{"formula": "adsorbate-free Cu (111) facet", "case": "C atom (in C4FeO4; bonded to O and Fe; one of 2 alike) of reacted Fe(CO)5 (split into C4FeO4 (on Cu) and CO (on Cu)), coverage 1.14 per nm²", "xc": "r2SCAN ΔSCF on r2SCAN+rVV10 geometries", "remark": "not checked against measurements; other products may be lower", "core-level C 1s binding-energy shift (relative to C bonded to O and Fe in gaseous Fe(CO)5, the mean over its unlike such atoms, after adding the adsorbate-free surface's work function) [eV]": -3.08, "initial-state part of the C 1s shift (relative to C bonded to O and Fe in gaseous Fe(CO)5, the mean over its unlike such atoms, after adding the adsorbate-free surface's work function) [eV]": -0.51, "final-state (screening) part of the C 1s shift (relative to C bonded to O and Fe in gaseous Fe(CO)5, the mean over its unlike such atoms, after adding the adsorbate-free surface's work function) [eV]": -2.57}
{"formula": "bare RuAl(110)", "case": "C atom (bonded to 2 H and 2 C) of intact adsorbed CpH, coverage 1.00 per nm²", "xc": "r2SCAN ΔSCF on r2SCAN+rVV10 geometries", "remark": "not checked against measurements", "core-level C 1s binding-energy shift (relative to C bonded to 2 H and 2 C in gaseous CpH, after adding the adsorbate-free surface's work function) [eV]": -1.83, "initial-state part of the C 1s shift (relative to C bonded to 2 H and 2 C in gaseous CpH, after adding the adsorbate-free surface's work function) [eV]": 0.83, "final-state (screening) part of the C 1s shift (relative to C bonded to 2 H and 2 C in gaseous CpH, after adding the adsorbate-free surface's work function) [eV]": -2.66}
{"formula": "amorphous SiO2 with 4.1 Si-CH3 per nm²", "case": "C atom (in a molecule with no bond to the surface; bonded to 3 H and C; 3.5 Å above the adsorbate-free surface's top heavy atom; one of 2 alike) of intact adsorbed (3-aminopropyl)triethoxysilane, coverage 0.69 per nm²", "xc": "r2SCAN ΔSCF on r2SCAN+rVV10 geometries", "remark": "not checked against measurements; one small patch, and a learned potential made the glass", "core-level C 1s binding-energy shift (relative to C bonded to 3 H and C in gaseous APTES) [eV]": -0.08, "initial-state part of the C 1s shift (relative to C bonded to 3 H and C in gaseous APTES) [eV]": 0.40, "final-state (screening) part of the C 1s shift (relative to C bonded to 3 H and C in gaseous APTES) [eV]": -0.48}
{"formula": "bare Ru(0001)", "case": "C atom (in C2H6Si; bonded to 3 H and Si) of the adsorbed product of the step SiMe3* → SiMe2* + Me* (earlier: SiMe3(NMe2) dissociates at its bond to NMe2), coverage 0.99 per nm²", "xc": "RPBE ΔSCF on r2SCAN+rVV10 geometries", "remark": "not checked against measurements; the product may have lower forms", "C 1s core-level shift vs. C bound to 3 H and Si in gas-phase DMATMS after adding the work function of the adsorbate-free surface [eV]": -0.87}